According to r2SCAN, inverse Heusler Fe$_2$CoGa has a resistivity times mean free path of 8.2 10⁻¹⁶ Ω m², a resistivity times mean free path, along the best axis of 8.2 10⁻¹⁶ Ω m², a resistivity times mean free path, along the worst axis of 8.2 10⁻¹⁶ Ω m² and a spin polarisation of the current, negative for the minority spin of 76 %.
According to r2SCAN+rVV10, AgCdGaTe$_3$ [#9] has a density of 5.89 g/cm³, an energy above competing phases of 15 meV/atom and a cohesive energy of 2.86 eV/atom.
At the the study of adsorption in HSE06 (starting from r2SCAN+rVV10's structures) level, a (0 1 0) slab of Bi$_4$Se$_3$S$_3$ [#26] shows an adsorption energy of CO by HSE06 of -0.01 eV.
At the OFR2 level, Fe$_4$Co [#139] shows a density of 8.41 g/cm³ and a states at Fermi level of 0.51 per eV per atom.